the gas-phase oxygen transfer Ru(CO)3 + N2O → RuO(CO)3 + N2 / PW6B95-D3(BJ)//ωB97X-D3(BJ) (remark: the same calculation in ωB97M-V missed its lab check on transition metals' reaction enthalpies) / reaction enthalpy ΔHr (298 K): -233.7 kJ mol⁻¹
excess La atom in non-crystalline Si4O5N2, charge +3, Fermi level at mid-gap, mean over cells' lowest sites / DD-PBE0 on r2SCAN geometries (remark: not checked against measurements; a learned potential made the glass) / solution energy relative to a free La atom: -4.56 eV
a single Co adatom at a B step (with a triangular microfacet) of Zn(0001) / PBEsol (remark: the same calculation in r2SCAN+rVV10 missed its lab check on barriers; the adatom is metastable, as it's lower once it enters or rearranges the surface; probably depends on the cell's size) / hop barrier on the terrace at the top of the step: 0.395 eV
Ge(100)(2×1) with 0.5 ML SH and 0.5 ML H paired on each dimer, with SH confined to one side of the row, Cl atom (in Cl3Hf; bonded to Hf; Cl-Hf 2.38 Å; one of 2 alike) of the adsorbed product of the step S-H* + HfCl4 → S-HfCl3* + HCl, coverage 0.78 per nm² / PBEsol ΔSCF on r2SCAN+rVV10 geometries (remark: its lab check passed, but had no case like this; the product may have lower forms) / Cl 2p3/2 binding energy (referenced to the vacuum level of the adsorbate-free surface, calibrated to one measured line): 203.58 eV
gaseous Mo(MeCp)(CO), name: carbonyl(methylcyclopentadienyl)molybdenum / binary-encounter-Bethe (BEB) theory on G0W0 levels//ωB97X-D3(BJ) (remark: not checked against measurements; a ground state's spin is unsure) / k_ion (Maxwellian electrons, kBT = 2 eV): 2.6e-15 m³/s / k_ion (Maxwellian electrons, kBT = 3 eV): 1.2e-14 m³/s / k_ion (Maxwellian electrons, kBT = 5 eV): 5.4e-14 m³/s / k_ion (Maxwellian electrons, kBT = 10 eV): 2.2e-13 m³/s
CH3 adsorbed on Al-terminated γ-TiAl(110) precovered with 17.5 Al per nm², 1.37 nm² cell / RPBE//rev-vdW-DF2 (remark: the same calculation in rev-vdW-DF2 missed its lab check on clean surfaces) / adsorption energy, with more negative values meaning stronger binding: -1.81 eV / adsorption energy difference from the bare surface (positive if weaker): -0.24 eV
short-circuited Ru(0001)/Hf0.5Zr0.5O2(100)/Ru(0001) capacitor with a tetragonal (P42/nmc) film, 8 cation planes thick, ordered alloy, clamped to the polar phase's lattice, pseudocubic indices, fourfold axis in the plane along the polar phase's long axis, hcp Ru strained to fit the film, abrupt single-domain model, at the wider of its two interfaces / r2SCAN+rVV10 (remark: not checked against measurements; the electrode is strained by up to 5.9%; the film reconstructed here) / out-of-plane separation Δz between the film's outermost cations and the electrode's terminating plane: 2.82 Å / intralayer buckling of the electrode's 1st layer: 0.14 Å / σ_Bader (electrode half next to the interface): 0.55 e/nm² / average net Bader charge of the outermost O in the film: -1.21 e / maximum vertical offset Δz of the film's O from its outermost cations (positive toward the electrode): 1.30 Å
BN (F-43m, no. 216), N_B at the perfect screw dislocation, Burgers vector 1/2⟨110⟩, line along ⟨110⟩, lowest core structure found, one defect per 10.2 Å of line / r2SCAN / shortest interatomic distance from N in the bulk crystal (charge state 0): 1.44 Å / Löwdin charge of N in the bulk, charge state 0: 0.05 e / bulk defect relaxation volume (q = 0): 2.0 Å³
SiO2 on Si0.75Ge0.25(001) biaxially strained to the Si lattice constant, O atom (bonded to 2 Si at 1.62 to 1.66 Å with an angle of 129°; 5.2 Å from the defect's centre; 0.8 Å into the amorphous SiO2 from the interface) at interstitial H (charge 0; spin moment 1 μB; 0.9 Å into the amorphous SiO2 from the interface) in a stack / r2SCAN ΔSCF on HSE06 geometries (remark: atoms' shifts narrowly missed their lab check; one small model of the interface; the alloy is an ordered stand-in; the mean of any spin-split line) / O 1s binding energy shift relative to the average inside the defect-free amorphous SiO2: -1.20 eV
tetragonal SnO, nitrogen substituting for oxygen complexed with hydrogen at an interstitial site (N_O–H_i), charge 0, C1 but nearly Cs symmetry, local vibrational mode: the 3rd highest of 4, a bend or wag of H across its bond to N / r2SCAN / mode kinetic energy fraction on the defect H: 0.51 / mode kinetic energy fraction on the defect N: 0.43 / tilt of the defect H atom's oscillation direction away from the c-axis: 89 deg
one extra Ta atom in 7% F fluorosilicate glass (SiOF), charge +2, Fermi level at mid-gap, mean over cells' lowest sites / HSE06 on r2SCAN geometries (remark: not checked against measurements; the glass is a bond-switching model) / solution energy relative to a free Ta atom: -2.69 eV
Mn GB diffusion in fcc Cu (along the Σ3(112)[1-10] STGB) / PBEsol (remark: the same calculation in r2SCAN missed its lab check) / migration barrier of the Mn_Cu–V_Cu complex in the [1-10] direction: 0.57 eV / migration barrier of the Mn_Cu–V_Cu complex in the [11-1] direction: 0.83 eV / Mn interstitial/interstitialcy migration energy, [1-10] direction: 0.77 eV / Mn interstitial/interstitialcy migration energy, [11-1] direction: 0.78 eV